Computed values

[r²SCAN, from the optical spectrum] HfSc₃N₄ [Cmmm, #65], wavelength: 633, thickness: 10: plasma energy of the free electrons = 5.17 eV
[DD-r²SCANH with spin-orbit coupling] N-phase NbNaO₃: excess of the least direct gap over the band gap by DD-r2SCANH = 0.00 eV
[DFT-r2SCAN] Hf₄GaGe₃Te₄ [P-42m, #111]: bulk modulus = 41 GPa
[DFT-PBEsol] WV₃ [R-3m, #166]: volume = 13.7 Å³ per atom